Calculated properties

Within transition-state theory on HSE06-D3(BJ)//r²SCAN+rVV10 (no better than guessing on published processes), the initial uptake of HfCl4 after the inhibitor (dimethylamino)trimethylsilane (100 Pa; a full layer wherever it stays) on Cu2O(100) with 5.6 bridging OH per nm² (a model of copper's native oxide) versus amorphous SiO2 with 4.1 OH per nm² (precursor at 10 Pa) (remark: r2SCAN+rVV10 missed its lab check on sticking probabilities; first steps on ideal surfaces, not a film's selectivity; one patch of a glass that a learned potential made; the limits are for a further step that takes 1 s or no time; the slab has a lower form; this approach missed its lab check on selectivity; uptake on SiO2 may be too high; uptake on oxidised Cu is rough) is found to have a lower limit of log10 of the uptake rate on oxidised Cu over that on SiO2 (150 °C) of -7.2, a lower limit of log10 of the uptake rate on oxidised Cu over that on SiO2 (250 °C) of -5.3, a upper limit of log10 of the uptake rate on oxidised Cu over that on SiO2 (150 °C) of 0.5 and a upper limit of log10 of the uptake rate on oxidised Cu over that on SiO2 (250 °C) of 0.3.